[RPBE//rev-vdW-DF2] RuCl2(CO)2* on Cl-precovered Ru(0001), 5.9 Cl nm⁻², A = 1.02 nm² (remark: the same calculation in rev-vdW-DF2 missed its lab check on clean surfaces): formation energy w.r.t. Ru(s) + CH4(g) + H2O(g) + HCl(g) + H2(g) = 4.36 eV, change in adsorbate binding energy from the clean surface (positive = weakened, negative = strengthened) = 2.68 eV
[HISS] O2_i molecule in a-In-Ga-Zn-O at an In:Ga:Zn atomic ratio of 4:2:3, at a site beside a void where it rests at charge 0 as a triplet O2 molecule, with O bonded to In at 2.51 Å, In at 2.64 Å, and O bonded to no metal, Fermi level at the conduction band minimum, against O2 gas (remark: a learned potential made the glass; not checked against measurements, and a related check on crystals missed; without dispersion; one site in one model): energy of formation for charge state 0 = 1.95 eV, energy of formation for charge state -1 = 0.69 eV, energy of formation for charge state -2 = 0.13 eV
[optB88-vdW//rev-vdW-DF2] SiI on Si-terminated hexagonal MoSi2(10-11) (remark: the same calculation in rev-vdW-DF2 missed its lab check): formation energy E_f with respect to gaseous SiH4, HI and H2 = -1.70 eV
[optB88-vdW//rev-vdW-DF2] CH3CHCH3 adsorbed on the W(110) surface (remark: the same calculation in rev-vdW-DF2 missed its lab check): formation energy relative to CH4(g) and H2(g) = 1.27 eV
[RPBE//rev-vdW-DF2] Ti(N(CH3)2)2 adsorbed on Si/Ti-terminated Ti5Si3(0001) (remark: the same calculation in rev-vdW-DF2 missed its lab check; its magnetic state may differ from rev-vdW-DF2's; the program warned about an electronic state): formation energy w.r.t. Ti(s) + CH4(g) + NH3(g) + H2(g) = 2.92 eV
[RPBE//rev-vdW-DF2] Al(acac) adsorbed on Al-terminated θ-CuAl2(001) precovered with 10.9 O per nm², 1.46 nm² cell, acac: acetylacetonate (remark: the same calculation in rev-vdW-DF2 missed its lab check on clean surfaces; the surface itself rearranges; the layer rearranges into a lower form than its reference; may include a further rebuilding of the surface): formation energy w.r.t. Al(s) + CH4(g) + H2O(g) + H2(g) = 3.97 eV, change in adsorbate binding energy from the clean surface (positive = weakened, negative = strengthened) = -1.32 eV
[rev-vdW-DF2] Co(0001) with adsorbed cyclo-CCHCHCHCHCH (remark: this method missed its lab check): formation energy relative to CH4(g) and H2(g) = 5.86 eV
[DD-PBE0] self-trapped holes (a peroxide at charge +2) in amorphous In-Ga-Zn oxide (In:Ga:Zn = 1:3:2), on atoms within a few Å of an O site at the top of the valence band, originally bonded to Zn at 1.90 Å, Zn at 1.91 Å, In at 2.06 Å, Fermi level at the conduction band minimum, against the perfect film (remark: a learned potential made the glass; not checked against measurements, and a related check on crystals missed; one site in one model): energy of formation for charge state +2 = 5.50 eV